First-principles data

Q: What does PET-OMat-S (machine-learned potential) give for cubic lanthanum hexaboride (Pm-3m, No. 221)?
A: The G_VRH is 121.7 GPa, the E_VRH is 295.4 GPa, the c11 is 459.1 GPa, the c12 is 28.50 GPa, the c44 is 81.47 GPa and the Poisson's ratio (Hill) is 0.214.
When it is measured, the Young's modulus is 478.56 GPa (293 K), the C11 is 453.3 GPa (single crystal, 300 K, sound velocity), the C12 is 18.2 GPa (single crystal, 300 K, sound velocity), the C44 is 90.1 GPa (single crystal, 300 K, sound velocity) and the Poisson's ratio is 0.2.

Task: estimate the HSE12s result for β-lead(IV) oxide (P42/mnm, No. 136) (remark: doubtful: the gap is so narrow that the bands may be crossed or inverted).
Answer: computed direct band gap 0.439 eV

Q: What does DFT (r2SCAN) give for orthorhombic Ge4SPoTe2 (Fmm2, No. 42) (biaxially strained by +0.8% in the (001) plane)?
A: The cell volume per atom is 27 Å³/atom.

Task: estimate the DFT (r2SCAN) result for NaZnSb (P4/nmm) (+1.5% biaxial strain in the (001) plane).
Answer: density of electronic states g(E) within roughly 0.2 eV on either side of the Fermi level 0.097 states/eV per atom, elastic strain energy 2.573 meV per atom and mean in-plane normal stress in the tension-positive convention 1.148 GPa

Task: estimate the HSE12 result for orthorhombic Lu3CP (Cmcm, No. 63) (keeping the Sc3CP lattice).
Answer: computed VBM–CBM gap 0.0 eV

Task: estimate the TASK result for orthorhombic CuCo2Sn2 (Pmma, No. 51) (biaxially strained by +1.6% in the (100) plane).
Answer: density of electronic states g(E) within roughly 0.2 eV on either side of the Fermi level 0.580 states/eV per atom, near-EF spin polarization -42.36 % and largest atomic spin magnetic moment 1.156 Bohr magnetons

Q: What does EAM (force field) give for cubic Mg2Ni (Fm-3m, No. 225)?
A: The structural energy difference relative to the P6222 form is 285.2 meV per atom.

Q: What does DFT (r2SCAN) give for In7N3As3Sb (Imm2)?
A: The density of electronic states g(E) within roughly 0.4 eV on either side of the Fermi level is 0.127 states/eV per atom.

Task: estimate the SevenNet-l3i5 (machine-learned potential) result for tetragonal YLuAu4O8 (I-4, No. 82).
Answer: incompressibility 150 GPa

Task: estimate the DFT (r2SCAN) result for tetragonal WCo2Pt (I4/mmm, No. 139) (P = 5 GPa) (remark: doubtful).
Answer: magnetic moment 0.0 μ_B/atom

Task: estimate the HSE12 result for GaAl2As3 (P3m1).
Answer: computed direct band gap 2.356 eV

Task: estimate the DFT-PBEsol result for tetragonal Co2Ag2Cu (I4mm, No. 107).
Answer: density of electronic states g(E) within roughly 0.2 eV on either side of the Fermi level 0.583 states/eV per atom, near-EF spin polarization -50.78 % and largest atomic spin magnetic moment 1.700 Bohr magnetons

Q: What does DFT-PBEsol give for ScRuAl5 (P4/mmm)?
A: The incompressibility is 107 GPa.

Task: estimate the hybrid DFT (HSE06) result for Pb2SnSTeSe (Cm).
Answer: computed VBM–CBM gap 0.4 eV

Task: estimate the hybrid DFT (HSE06) result for tetragonal KBe4As3 (P4/mmm, No. 123).
Answer: computed VBM–CBM gap 1.0 eV

Task: estimate the PBEsol+SOC result for TiMnAs (P-62m).
Answer: density of electronic states g(E) within roughly 0.2 eV on either side of the Fermi level 0.732 states/eV per atom